First-principles data

MgTaF6 in C2/m by DFT (r2SCAN) => volume 14.5 Å³/atom
Co8Zn in I4/mmm by DFT (r2SCAN) => field gradient Vzz (Zn) -0.41 ×10²¹ V/m², field gradient's asymmetry (Zn) 0.00, quadrupole coupling size (Zn) 1.21 MHz, highest NQR line (Zn) 0.363 MHz
AgTi3Se6 in R-3 by DFT (r2SCAN) => field gradient Vzz (Ag) -1.85 ×10²¹ V/m², field gradient's asymmetry (Ag) 0.00, field gradient Vzz (Se) 5.65 ×10²¹ V/m², field gradient's asymmetry (Se) 0.53
Y2MgNi4Ga3 in P-4m2 by DFT (r2SCAN) => states at the Fermi level per eV per atom of its element (Y 4d) 0.76, states at the Fermi level per eV per atom of its element (Ni 3d) 0.50, states at the Fermi level per eV per atom of its element (Ga 4s) 0.055, states at the Fermi level per eV per atom of its element (Ga 4p) 0.50
ordered TiGe0.25Si1.75 in P-1 by DFT (r2SCAN) => electrons per atom (filled shells, Si 3p) 2.8, band centre from the Fermi level (filled shells, Si 3p) -4.52 eV
CsAgBiBr6 in C2 by r2SCAN+rVV10 => nearest neighbours (Ag–Br) 2.60 Å, nearest neighbours (Bi–Br) 2.77 Å, nearest neighbours (Cs–Br) 3.53 Å
Zr3Co2Sn3 in Cmcm by DFT (r2SCAN) => nearest neighbours (Co–Sn) 2.50 Å, nearest neighbours (Zr–Co) 2.74 Å
Mn3Si in I4/mmm by DFT (r2SCAN) => electrons per atom (filled shells, Mn 3d) 5.8, band centre from the Fermi level (filled shells, Mn 3d) -2.69 eV, electrons per atom (filled shells, Si 3p) 3.3, band centre from the Fermi level (filled shells, Si 3p) -4.37 eV
Mg2Pd9Pt in P4/mmm by DFT (r2SCAN) => nearest neighbours (Mg–Pd) 2.76 Å, nearest neighbours (Pd–Pd) 2.76 Å, nearest neighbours (Pd–Pt) 2.76 Å
TiNiAl5 in P4/mmm by DFT (r2SCAN) => electrons per atom (filled shells, Ti 3d) 3.1, band centre from the Fermi level (filled shells, Ti 3d) -2.12 eV, electrons per atom (filled shells, Ni 3d) 8.9, band centre from the Fermi level (filled shells, Ni 3d) -3.08 eV, electrons per atom (filled shells, Al 3p) 2.2, band centre from the Fermi level (filled shells, Al 3p) -4.18 eV
Sr4VMoO8 in C2/m by r2SCAN+U => distance to the next valence band of its spin 0.00 eV
α-K2CO3 by DFT (r2SCAN) => nearest neighbours (C–O) 1.29 Å, nearest neighbours (K–O) 2.65 Å
LaBiO2S in P3m1 by DFT (r2SCAN) => nearest neighbours (Bi–O) 2.33 Å, nearest neighbours (La–O) 2.41 Å, nearest neighbours (Bi–S) 3.01 Å
KCe2Se4 in Imma by r2SCAN+rVV10 => plasma frequency 0.10 eV, rms Fermi velocity 0.08 ×10⁵ m/s, resistivity times mean free path 402 ×10⁻¹⁶ Ω m², lowest plasma frequency 0.07 eV, highest plasma frequency 0.14 eV, resistivity times mean free path along best axis 232 ×10⁻¹⁶ Ω m²
Li7PaO6 in P1 by DFT (r2SCAN) => electrons per atom (filled shells, Pa 6d) 1.8, band centre from the valence band top (filled shells, Pa 6d) -2.79 eV, electrons per atom (filled shells, Pa 5f) 1.5, band centre from the valence band top (filled shells, Pa 5f) -1.39 eV, electrons per atom (filled shells, O 2p) 5.1, band centre from the valence band top (filled shells, O 2p) -1.62 eV
BaPt2Sb2 in P4/nmm by DFT (r2SCAN) => resistivity times mean free path along worst axis 52.5 ×10⁻¹⁶ Ω m²